Calculated properties

compound, space group, functional, result
CdZn2PBr3, No. 6, r2SCAN+rVV10 shifted to the HSE06 gap, zero-frequency electronic refractive index 2.16; optical dielectric constant 4.65; index of refraction at 589 nm 2.26; long-wavelength birefringence 0.027; birefringence at 589 nm 0.037; direct absorption onset at α = 1 μm⁻¹ 2.95 eV
FeAs, No. 194, r2SCAN meta-GGA, net magnetic moment μ 0.0 μB/atom
Ag2ZnGeSe4, I-4, r2SCAN shifted to the HSE06 gap, ordinary refractive index at 589 nm 3.16; refractive index n in the crystallographic c direction at λ = 589 nm 3.06
Ti3Fe4Ge2Si2, No. 71, r2SCAN meta-GGA, 3d-projected electron count per Ti site in the occupied bands 3.0; normalized first moment of the occupied Ti 3d projected density of states about E_F -1.98 eV; 3d-projected electron count per Fe site in the occupied bands 6.9; normalized first moment of the occupied Fe 3d projected density of states about E_F -2.65 eV; 4s-projected electron count per Ge site in the occupied bands 1.4; normalized first moment of the occupied Ge 4s projected density of states about E_F -9.34 eV
YBiWO6, P-31c, r2SCAN meta-GGA, ab-plane effective electron mass 0.92 m_0; electron effective mass along the c axis 0.68 m_0
Ba2Au4Zn3Bi, No. 115, r2SCAN meta-GGA, 6s-projected electron count per Bi site in the occupied bands 1.9; normalized first moment of the occupied Bi 6s projected density of states about E_F -11.09 eV; 6p-projected electron count per Bi site in the occupied bands 4.1; normalized first moment of the occupied Bi 6p projected density of states about E_F -2.90 eV
KAg2PtF8, No. 2, r2SCAN meta-GGA, density of states effective mass for electrons 20 m_0; effective conduction band density of states (300 K) 2.2e+21 cm⁻³; energy distance to the next-lowest conduction band with the same spin orientation 1.71 eV; hole mass 8.3 m_0; DOS effective mass m*_DOS (holes) 8.2 m_0; VB effective density of states at 300 K 5.9e+20 cm⁻³
Tl3AlCl6, No. 36, r2SCAN+rVV10, effective mass of electrons 1.00 m_0